Calculated properties

* Ga3AsSb2 (Imm2), (010) surface, 6.3 Å film: r²SCAN ionization potential (IP) 5.02 eV
* zinc tin antimonide (#122), (110) slab, 8.8 Å thick film: SCAN ionization potential (IP) 4.56 eV
* AgCl, (001) film, about 11 Å thick: vdW-DF-cx ionization potential (IP) 5.53 eV
* ordered Ge0.25Si0.75O2 (#65), (100) slab, 9.1 Å thick film: GGA-PBEsol ionization potential (IP) 7.77 eV
* β-Ge3N4 (P63/m), (0001) surface, 4.6 Å film: SCAN ionization potential (IP) 6.33 eV
* GaInO3 (#148), (0001) slab, 9.4 Å thick film: PBE0@PBE ionization potential (IP) 8.05 eV
* ordered Ga0.6Al0.4P (#160), (11-20) slab, 3.9 Å thick film: GGA-PBEsol ionization potential (IP) 5.75 eV
* PbAs2O6 (#162), (11-20) slab, 5.0 Å thick film: GGA-PBE ionization potential (IP) 6.83 eV
* Ge2Sc2Se5 (#164), sheet, 1L nanosheet: DFT-LDA ionization potential (IP) 6.17 eV
* GaAlO3 (#148), (0001) slab, 17.7 Å thick film: GGA-PBEsol ionization potential (IP) 6.66 eV
* Ba2HfO4 (I4/mmm), (001) surface, 13.6 Å film: DFT-LDA ionization potential (IP) 3.43 eV
* MgCaS2 (#166), (10-10) slab, 4.5 Å thick film: GGA-PBE ionization potential (IP) 5.07 eV